According to r2SCAN+rVV10, the reaction Ru(C5H5)(CO)2* + H2 → RuH(CO)2* + CpH on amorphous SiO2 with 4.1 OH per nm², carrying the product of O-H* + RuCpEt(CO)2 → O-Ru(C5H5)(CO)2* + C2H6 (lateral cell area: 1.45 nm²) (remark: one patch of a glass that a learned potential made; the precursor's own reaction is doubtful; the slab has a lower form) has a bond distance of the new Ru-H bond in the final state of 1.54 Å. At the optB88-vdW//rev-vdW-DF2 level, the reaction acac* → CH3C(O)CHC(CH2)O* + H* on Si-terminated PtSi(011) (axes b < a < c) (acac: acetylacetonate) (remark: not checked against measurements) shows an energy change of the surface reaction, each species adsorbed on its own of -0.57 eV. According to rev-vdW-DF2 on r2SCAN+rVV10 geometries, single Nb atom on free-standing monolayer 1H-WS2 with a V_WS3 vacancy complex (one W and three neighbouring S, cut from the upper face) (remark: not checked against measurements; leaving the opening costs more) has an Eb(top→bottom) through the sheet, referenced to the landing site of 0.02 eV and an out-of-plane diffusion barrier across the sheet from the bottom side, from the landing site of 0.81 eV. At the HSE06 level, an As substitutional on Al (As_Al) in Al3YN4 (Cm) (atomically ordered alloy, substitution at the 2a Wyckoff site, 4 neighbouring N atoms, average site–N distance 1.96 Å) (remark: the host's gap may be too narrow) shows a charge-state transition level (+2/0) referenced to the VBM of 1.94 eV, a charge-state transition level (+2/0) under the CBM of 1.80 eV, a charge-state transition level (0/−2) referenced to the VBM of 2.93 eV and a charge-state transition level (0/−2) under the CBM of 0.81 eV. According to r2SCAN, P42/nmc-phase Hf0.5Zr0.5O2 whose cation sites are 3.12% Sr and whose O sites are 1.56% vacant, the vacancies compensating the dopant (epitaxially strained to the (001) plane of the polar phase at -2% biaxial strain, in its own lowest-energy orientation, single Zr16Hf15SrO63 SQS) (remark: not checked against measurements; the tetragonal cell is distorted, and is tetragonal only on average) has a shortest pseudocubic lattice parameter of 4.956 Å, a median of the three pseudocubic lattice parameters of 5.172 Å and a longest pseudocubic lattice constant of 5.250 Å. At the a mean-field microkinetic model on rev-vdW-DF2 (worse than guessing on published processes) level, thermal atomic layer deposition of NiSi on the Ni/Si-terminated NiSi(111) surface with sequential pulses of cyclopentadienylnickel nitrosyl and SiH2Cl2 (doses: 10 Pa for 2 s then 100 Pa for 10 s, with 5 s purges) (remark: this model missed its lab check; the model has no sink for the precursor's carbon, so any that stays limits growth; some by-products' volatility is assumed; saturation is unsure, as dense layers rebuild the surface; no growth of NiSi, with solid Si3N4 favoured; that may be false, as this functional puts deposition too far uphill) shows a net Ni GPC at 100 °C of 0.00 atoms/nm², a net Si GPC at 100 °C of 0.00 atoms/nm², a net Ni GPC at 200 °C of 0.00 atoms/nm² and a net Si GPC at 200 °C of 0.00 atoms/nm². At the r2SCAN+rVV10 level, the reaction O-H* + GaMe3 → O-GaMe2* + CH4 (first ligand exchange) on hydroxylated (0001) surface of wurtzite-type ZnO, bearing 5.6 bridging OH groups per square nanometre (1.08 nm² slab cell) (remark: the polar slab has an unscreened field) shows a product-state bond length of the newly formed Ga–O bond of 1.98 Å. According to RPBE + transition-state theory with a kT/h prefactor, a near-interface Si dangling bond with three O neighbours in SiO2 on the polar 4H-SiC surfaces (4.6 Å into the amorphous SiO2 from interface 1, the Si face, (0001), of 4H-SiC against SiO2, total charge 0, reaction: Si• + H2 → Si-H + H) (remark: one path at one site in one model; the same calculation in HSE06 missed its lab check) has a base-10 logarithm of the zero-point-corrected forward rate in s⁻¹ at 125 °C of 7.1 and a base-10 logarithm of the zero-point-corrected forward rate in s⁻¹ at 400 °C of 9.7.